DFT results

- tetragonal LiCuGa₂Se₄ [I-42m, no. 121]: BEEF-vdW formation energy -0.69 eV/atom
- TlInSe2 [R3m]: PBEsol formation energy -0.48 eV/atom
- orthorhombic Mg₂CdZnTe₃Se [Pmm2, no. 25]: r²SCAN formation energy -0.86 eV/atom
- tetragonal AgAu₅TaNbS₈ [P-4m2, no. 115]: r²SCAN-L formation energy -0.41 eV/atom